Crystal  Symmetry  System  Functional  Remark  Enthalpy of formation [eV per atom]
tetragonal BaOSSr  I-4m2  -  DFT-LDA  -  -2.5
monoclinic S3SeSnTi  Cm  -  r2SCAN meta-GGA  doubtful: it includes the strain energy of another functional's geometry  -0.9
Bi3InS6  P21/m  -  MACE-MPA-0+D3(BJ) (machine-learned potential)  -  -0.5
TaAg5Pt3  Imm2  -  PET-OMAD-S (machine-learned potential)  -  -0.1
orthorhombic niobium tungsten titanium oxide (Nb2WTiO8)  Cmmm  -  r2SCAN+D3(BJ)-ATM  doubtful: it includes the strain energy of another functional's geometry  -2.7
monoclinic Bi2Sb2Sc2Te9  Cm  -  vdW-DF-cx  doubtful: it includes the strain energy of another functional's geometry  -0.5
tetragonal Ta-W-Al compound Ta2WAl  P4/mmm  -  r2SCAN+SOC  -  -0.2
tetragonal Ru-Ir-Co compound RuIr2Co  I-4m2  -  DFT (PBEsol)  -  0.0
rhombohedral indium bismuth telluride (InBiTe2)  R-3m  -  vdW-DF-cx  doubtful: it includes the strain energy of another functional's geometry  -0.2
monoclinic Fe-Pt-Cu-Ni compound Fe2Pt2Cu5Ni  Pm  -  MACE-MPA-0 (machine-learned potential)  -  0.0
YScInN3  P4/nmm  -  DFT-LDA  doubtful: it includes the strain energy of another functional's geometry  -1.5
monoclinic palladium vanadium telluride (PdV2Te6)  C2/m  2D sheet, 1-layer-thick film  DFT-LDA  doubtful: it includes the strain energy of another functional's geometry  -0.1